Calculated properties

CdPbTe₂ [#156] by PBEsol+D3(BJ) => formation energy per atom -0.07 eV atom⁻¹
SbB3N4 [P-6m2] by DFT (LDA) => formation energy per atom 0.77 eV atom⁻¹
WCrN [#129] by MACE-MPA-0 (machine-learned potential) => formation energy per atom -0.22 eV atom⁻¹
Ir₃Se₈ [#148] by PW91 (remark: doubtful: it includes the strain energy of another functional's geometry) => formation energy per atom -0.28 eV atom⁻¹
Li₂TaNbO₆ [#148] by DFT (LDA) (remark: doubtful: it includes the strain energy of another functional's geometry) => formation energy per atom -2.94 eV atom⁻¹
Al2PAs [Ima2] by DFT-r2SCAN => formation energy per atom -0.68 eV atom⁻¹
YAlO₃ [#74] by DFT-PBEsol => formation energy per atom -3.45 eV atom⁻¹ [observed: YAlO3 (perovskite, Pnma): formation enthalpy = -1813.4 kJ/mol (298 K)]
AgBSn [#194] by DFT (LDA) => formation energy per atom 0.82 eV atom⁻¹
PdO [#186] by DFT-PBE (remark: doubtful: a missing or small moment may come from starting with too little spin, or none) => formation energy per atom 0.05 eV atom⁻¹ [observed: PdO (P42/mmc): formation enthalpy = -118.6 kJ/mol (298 K, static methods)]
MnCo₆ [#63] by DFT-PBE (remark: doubtful: it includes the strain energy of another functional's geometry) => formation energy per atom 0.28 eV atom⁻¹
Ga7As3Sb4 [Cm] by DFT-r2SCAN => formation energy per atom -0.30 eV atom⁻¹
PbCdSe₂ [#160] by PBEsol+D3(BJ) (remark: doubtful: it includes the strain energy of another functional's geometry) => formation energy per atom -0.29 eV atom⁻¹